DFT results

Se-substituted tetragonal HfO2 (P42/nmc) with Se on 1.56% of the anion sites, fully relaxed Hf32O63Se supercell by DFT-PBEsol (remark: the same calculation in r2SCAN+rVV10 missed its lab check; the tetragonal cell is distorted, and is tetragonal only on average; the cell is held, and may deform if free) => average low-frequency dielectric constant at constant strain 26.9, lowest principal static κ at fixed strain 17.4, intermediate principal clamped static permittivity ε^S 27.5, greatest principal value of the static relative permittivity tensor at zero strain change 36.0
cation–anion co-doped tetragonal Hf0.5Zr0.5O2 (P42/nmc) with Al on 6.25% of cation sites and Cl on 3.12% of anion sites, zero stress, one Hf15Zr15Al2O62Cl2 special quasirandom structure (SQS) by DFT-PBEsol (remark: the same calculation in r2SCAN+rVV10 missed its lab check; the tetragonal cell is distorted, and is tetragonal only on average; the cell is held, and may deform if free) => average low-frequency dielectric constant at constant strain 56.6, lowest principal static κ at fixed strain 19.4, intermediate principal clamped static permittivity ε^S 54.4, greatest principal value of the static relative permittivity tensor at zero strain change 96.0